* Si(001)-2×1 surface with a single subsurface C atom beneath the reactive site, otherwise clean, reaction BH2* → BH* + H* (decomposition of an adsorbed fragment; the group's H moves to a surface Si atom that is three or more bonds from its site, and its B atom bonds to a surface Si atom that is two bonds from its site) at the two atoms of one dimer (Si-BH2 and Si-H), A = 2.36 nm² per surface cell: rev-vdW-DF2//r2SCAN+rVV10 (remark: r2SCAN+rVV10 missed its lab check on barriers; may be too high, as neighbouring dimers tilt alike at a saddle; the surface rearranged as it relaxed) activation barrier 0.86 eV
* H interstitial in amorphous In-Ga-Zn-O (In:Ga:Zn = 1:1:4), sample average, EF set to the CBM, μ = ½E(H₂): HISS (remark: a learned potential made the glass; the activation energy is too high, to judge by measurements) formation plus migration energy for long-range diffusion, from the lowest-energy site, charge state +1 0.63 eV
* one F atom replacing one O atom in amorphous In-Ga oxide (In:Ga atomic ratio 1:2), first shell of the O site before the defect is introduced: Ga at 1.82 Å, In at 2.10 and 2.21 Å: HSE (remark: a learned potential made the glass; not checked against measurements; one site in one model) Fermi level, counted upwards from the conduction band minimum, at which the ion takes two electrons and parts into a neutral O vacancy and a distant ion (charge +1) 0.42 eV
* Si-Br cleavage reaction between the HF₂⁻ anion and halogen-etched silicon in aqueous media (cluster model: Si(SiH₃)₃-Br), extra explicit waters: 3, etchant: 1 M, mechanism: associative: LC-ωPBE-D3(BJ)/SMD//B3LYP-D4 (remark: this method missed its lab check; rough, as its top isn't a saddle) Gibbs free energy of activation ΔG‡ at 25 °C for the greatest climb from the reactants or any previously reached minimum 25.2 kJ/mol, log₁₀(k_TST/s⁻¹) per bond (25 °C, [etchant] = 1 M) 8.4
* SiO₂(101) (α-cristobalite, 4.9 single silanols/nm²), band of the antisymmetric Hf-Cl stretch of Cl bonded to Hf (one mode per cell) at the reacting site after the step Ge-O-H* + HfCl4 → Ge-O-HfCl3* + HCl (earlier: GeCl4 binds at O-H and loses Cl as HCl, then H2O replaces the grafted group's Cl with OH, releasing HCl (three times)), in-plane cell area of 1.6 nm²: r2SCAN+rVV10 (remark: such values missed their lab check in r2SCAN+rVV10; the product may have lower forms; less sure, as it couples to atoms that were held) harmonic vibrational frequency 308 cm-1, ν̃_harm with H replaced by ²H 304 cm-1
* ligand-transfer intermediate in the gas-phase reaction WO₂Cl₂ + BBr₃ → WO₂BrCl + BBr₂Cl, singlet, with both the reactant and the product bonds: ωB97X-D3(BJ) entropy change from the isolated reactants at 298 K and 1 bar -165.5 J/(mol K), net charge of the first reactant fragment from Hirshfeld population analysis 0.04 e
* amorphous gallium-zinc oxide (2:1 Ga:Zn), O atom (bonded to 2 Ga and 1 Zn; 2.83 Å from the defect) at interstitial H (charge -1; as H on metal; nearest metals Ga at 1.7 Å, Ga at 1.8 Å, Zn at 2.7 Å, Zn at 3.0 Å and Ga at 3.1 Å): HSE06 on r2SCAN geometries (remark: such values missed their lab check; a learned potential made the glass; usually not the lowest form at this charge) ¹⁷O quadrupolar coupling constant C_Q 5.61 MHz
* non-crystalline In–Ga–Zn oxide with [In]:[Ga]:[Zn] = 1:3:2, O atom (bonded to 2 Ga and 1 Zn; 3.05 Å from the defect) at interstitial H (charge +1; as a hydroxyl; nearest metals Ga at 2.4 Å, Ga at 2.5 Å, Ga at 2.5 Å, Zn at 2.6 Å and In at 3.1 Å): HSE06 on r2SCAN geometries (remark: such values missed their lab check; a learned potential made the glass) ¹⁷O quadrupolar coupling constant C_Q 5.99 MHz
* non-crystalline In–Ga–Zn oxide with [In]:[Ga]:[Zn] = 1:1:2, O atom (bonded to 2 Ga and 1 Zn; 3.77 Å from the defect) at interstitial H (charge -1; as a hydroxyl; nearest metals Zn at 2.5 Å, Zn at 2.6 Å, Ga at 2.7 Å, In at 2.9 Å and Zn at 3.0 Å): HSE06 on r2SCAN geometries (remark: such values missed their lab check; a learned potential made the glass; metals trap two of the electrons, and in HSE06 such forms are almost never as stable as charge +1; includes a lasting rearrangement of the glass) ¹⁷O quadrupolar coupling constant C_Q 4.76 MHz
* amorphous indium-zinc oxide (1:5 In:Zn), Zn atom (bonded to 5 O at 1.97 to 2.23 Å), pristine structure from quench run 4: LAK on r2SCAN geometries (remark: such values missed their lab check; a learned potential made the glass) ⁶⁷Zn C_Q -16.1 MHz
* excess Zr atom in non-crystalline Cu₅₀Ta₅₀, starting positions at the largest voids, after relaxation, mean over sites: r²SCAN (remark: a learned potential made the glass) Bader charge of Zr at its equilibrium site 1.22 e, V_Bader(Zr) at the energy minimum 14.1 Å³, magnetic moment of Zr at rest (not at a saddle point) 0 μ_B, first-neighbour distance of the Zr atom at its local energy minimum 2.54 Å
* amorphous In-Ga oxide (In:Ga = 3:1), In atom (bonded to 5 O; 3.67 Å from the defect) at interstitial H (charge -1; as H on metal; nearest metals In at 1.9 Å, In at 2.0 Å, Ga at 2.7 Å, In at 3.2 Å and In at 3.2 Å): r²SCAN (remark: not checked against measurements; a learned potential made the glass; usually not the lowest form at this charge; includes a lasting rearrangement of the glass; without the cell's charged background, about 0.2 eV higher per unit of positive charge; with the core hole its sign may differ) initial-state indium 1s core-electron binding energy minus its mean value in the film without defects -0.40 eV, In 1s binding energy shift in the initial-state approximation, relative to the same atom without the defect -0.02 eV
* the reactant complex of the gas-phase protolysis PtF5I + HI → PtF4I2 + HF, triplet: ωB97X-D3(BJ) entropy change from the isolated reactants at 298 K and 1 bar -120.5 J/(mol K), r(F-I) for the shorter additional inter-reactant bond 2.40 Å, bond order (Mayer) of the shorter extra fluorine–iodine bond joining the two reactants 0.33, fluorine–iodine interatomic distance (longer additional reactant–reactant bond) 2.57 Å, MBO(F–I) for the longer additional inter-reactant bond 0.16, net charge of the first reactant fragment from Hirshfeld population analysis -0.49 e
* diamond cubic Si in Fd-3m, Ge on Si's site next to Se on Si's site, net spin 0 μB at charge +2 and 1 μB at charge +1: HISS (remark: such values missed their lab check) Eem for electron capture at q = +2 (vertical, if radiative) 0.57 eV, vertical photoionisation energy for electron release from charge state +1 0.64 eV, vertical emission energy for radiative hole capture at charge state +1 0.78 eV, optical ionization energy (vertical) for hole detrapping from charge +2 0.85 eV
* bulk LaCl3 in P63/m, etch reaction LaCl3(s) + 3 Htfac(g) → La(tfac)3(g) + 3 HCl(g) (tfac = trifluoroacetylacetonate): RPBE//r2SCAN+rVV10 (remark: only r2SCAN+rVV10 has a lab check's verdict) overall reaction energy per atom removed 0.97 eV
* a 4-atom Ag cluster on W(110), with half a layer of O in threefold hollows (2×1), lowest form found, unreacted with the surface: r2SCAN+rVV10 (remark: this method missed its lab check; a larger cell may hold a lower, longer shape) binding energy per atom relative to isolated adatoms (positive = bound) 0.02 eV, E_(N−1) + E1 − EN (adsorbed clusters and isolated adatom) -0.43 eV, E_form per atom (vs. bulk metal) 0.64 eV, average binding energy per atom of the supported cluster, free-atom reference (positive = bound) 2.53 eV, fragmentation energy into adsorbed clusters of 2 and 2 atoms -0.39 eV
* fcc Cu Σ3(111)[1-10] symmetrical tilt grain boundary with Fe solute, one solute per 0.66 nm² of boundary area: r²SCAN (remark: only its sign was checked against measurements) ΔW_sep per solute atom (Rice-Wang), solute at the most stable site of either fracture surface, negative for embrittlement -0.02 eV, ΔW_sep (solute at its lowest-energy fracture-surface site) 0.00 J/m2
* Al(CH₃)₂ adsorbed on the Al/Co-terminated (110) surface of CoAl precovered with Al at 14.3 nm⁻², in-plane cell area 0.91 nm²: r2SCAN+rVV10//rev-vdW-DF2 (remark: the same calculation in rev-vdW-DF2 missed its lab check on clean surfaces; an adsorbed state may be short-lived; the slab's lower magnetic state isn't used) formation energy w.r.t. Al(s) + CH₄(g) + H₂(g) 0.74 eV, adsorption energy penalty vs. the clean surface (positive = weaker binding) 0.78 eV
* hydroxyl-terminated α-Al₂O₃(0001) at a bridging OH coverage of 15.3 nm⁻², C atom (in a molecule with no bond to the surface; bonded to N and 3 C; one of 2 alike) of intact adsorbed W(NtBu)2(NMe2)2, adsorption density 0.73 nm⁻²: HSE06 ΔSCF on r2SCAN+rVV10 geometries (remark: not checked against measurements) core-level C 1s binding-energy shift (relative to C bonded to N and 3 C in gaseous W(NtBu)2(NMe2)2) -0.65 eV
* Co atom added to borophosphosilicate glass (3 B : 2 P : 14 Si), q = +2 e, Fermi level in mid-gap, arithmetic mean over the global-minimum sites of the cells: r2SCAN+rVV10 on r2SCAN geometries (remark: not checked against measurements; the glass is a bond-switching model) E_sol vs. bulk Co 2.71 eV, solution energy with a gas-phase Co atom as reference -2.19 eV
* Ti₃₆Si₂₄O₄₀ with an amorphous structure, melt-quench model: GGA-PBEsol (remark: its elements have begun to separate, so it may depend on the cell's size; a learned potential made the glass) typical nearest-neighbour Si–Si separation 2.39 Å, characteristic distance from Si to its nearest Ti neighbour 2.57 Å, characteristic distance from Si to its nearest O neighbour 3.04 Å, typical nearest-neighbour Ti–Ti separation 2.91 Å, characteristic distance from Ti to its nearest O neighbour 1.93 Å, typical nearest-neighbour O–O separation 2.52 Å
* non-crystalline In–Ga–Zn oxide with [In]:[Ga]:[Zn] = 1:2:1, O atom (bonded to 1 In and 2 Ga; 3.43 Å from the defect) at an O vacancy holding one H (charge -1; as H on metal; the missing O was bonded to 1 In and 2 Ga; nearest metals Ga at 1.7 Å, Ga at 2.1 Å, Ga at 2.5 Å, In at 3.2 Å and In at 3.4 Å): LAK on r2SCAN geometries (remark: such values missed their lab check; a learned potential made the glass; metals trap two of the electrons, and in HSE06 such forms are almost never as stable as charge +1; includes a lasting rearrangement of the glass) ¹⁷O quadrupolar coupling constant C_Q 5.11 MHz
* amorphous form of In₂O₃, O atom (bonded to 4 In; 3.65 Å from the defect) (the higher in coupling of 2 such) at interstitial H (charge -1; as a hydroxyl; nearest metals In at 2.5 Å, In at 2.6 Å, In at 2.6 Å, In at 2.7 Å and In at 3.0 Å): r²SCAN (remark: such values missed their lab check; a learned potential made the glass; it may ionize in a larger cell; metals trap two of the electrons, and in HSE06 such forms are almost never as stable as charge +1; includes a lasting rearrangement of the glass) ¹⁷O quadrupolar coupling constant C_Q 1.75 MHz, EFG asymmetry parameter η 0.77
* otherwise clean Si(001)-2×1, with its top layer of Ge, reaction SbH* → Sb* + H* (decomposition of an adsorbed fragment; the group's H moves to a surface Ge atom that is two bonds from its site) bridging the two atoms of one dimer (Ge and Ge), 2.36 nm² cell: HSE06-D3(BJ)//r2SCAN+rVV10 (remark: not checked against measurements; the path was followed in a higher electronic state) total-energy change on reaction 0.01 eV
* monoclinic hafnium oxide, C-vacancy pair (CO–VO), on O bonded to 4 Hf at 2.20 Å on average and O bonded to 3 Hf at 2.08 Å on average, magnetization 1 μB per cell at charge +1 and 0 μB per cell at charge 0: r²SCAN (remark: one charge is never the lowest (negative U); such values missed their lab check) emission FWHM at 0 K for electron capture in charge state +1 0.48 eV
* divanadium nitride (V₂N) in P-31m, #162, Cr diffusing by the vacancy mechanism, V-site substitutional–vacancy pair, vacancy also on the V site: RPBE on r2SCAN geometries (remark: not checked against measurements; activation energies built on it missed their lab check) migration barrier within the (001) plane 2.44 eV, upper bound on the 3D migration barrier 2.65 eV, highest saddle-point energy for solute jumps, relative to the most stable solute–vacancy pair 2.44 eV
* SiMe3(NMe2) adsorbed on bare Ge(111), with adatoms and rest atoms (2×2), molecular adsorbate, areal density 0.60 nm⁻²: HSE06-D3//r2SCAN+rVV10 (remark: the same calculation in r2SCAN+rVV10 missed its lab check) Ead (negative values indicate attraction to the surface) -1.09 eV
* wet-etch step in which aqueous OH⁻ breaks the In-P bond of the InP cluster model In(OH)₂(H₂O)-PH₂, explicit solvation by 2 extra waters, 1 molar etchant, hydrolytic mechanism: ωB97M-V/SMD//B3LYP-D4 (remark: this method missed its lab check; the metal has fewer neighbors than in many solids, so may react far more easily than its film; the metal may hold too few waters; ωB97M-V's barriers on metals are below measured ones) Gibbs free energy of activation ΔG‡ at 25 °C for the greatest climb from the reactants or any previously reached minimum 103.7 kJ/mol, log₁₀(k_TST/s⁻¹) per bond (25 °C, [etchant] = 1 M) -5.4
* zinc oxide (ZnO), Pd-on-Zn substitution (PdZn), charge -1, spin 1/2, about Cs symmetry, nucleus: Zn with 4 O at 1.97 to 1.98 Å, 5.05 Å from the atom with the most spin: DD-PBE0 on HSE06 geometries (remark: the isotropic part lacks core polarization) a_iso(⁶⁷Zn) 3.16 MHz, axial component (A∥ − A_iso)/2 of the ⁶⁷Zn hyperfine tensor 0.28 MHz
* palladium silicide (Pd₂Si) in P-62m, #189, In-on-Si substitution (InSi), lowest-energy inequivalent site: r²SCAN (remark: not checked against measurements) heat of solution of indium (references: bulk In and bulk Si) 0.43 eV
* O-precovered Ru(0001) (0.25 ML, hcp sites, 2×2), C atom (bonded to 3 H and N; one of 8 alike) of intact adsorbed Ti(NMe2)4, adsorption density 0.99 nm⁻²: PBEsol ΔSCF on r2SCAN+rVV10 geometries (remark: not checked against measurements) core-level C 1s binding-energy shift (relative to C bonded to 3 H and N in gaseous Ti(NMe2)4, a mean over 8 such atoms, after adding the adsorbate-free surface's work function) -0.36 eV
* orthorhombic Hf0.5Zr0.5O2(100) on amorphous SiO2, Zr atom (bonded to 6 O at 1.96 to 2.43 Å; 2.6 Å from the defect's centre; 1.5 Å into the orthorhombic Hf0.5Zr0.5O2 from the interface) at an O vacancy with added 2 H (charge +4; 0.4 Å into the amorphous SiO2 from the interface) in a stack: HSE (remark: one small model of the interface; the alloy is an ordered stand-in; the passivant doesn't stay bonded at the defect) zirconium partial atomic charge (IAO scheme, ground state) 1.66 e